A (101)-oriented surface of Cu₂InBSe₄ [I4̄, no. 82] (terminated by Cu over Se and, on the other side, terminated by Se over B) was studied in DFT-r2SCAN, where its average surface energy of the two slab faces equals 0.31 J/m2 and its mean tensile surface stress averaged over in-plane directions equals 0.3 N/m.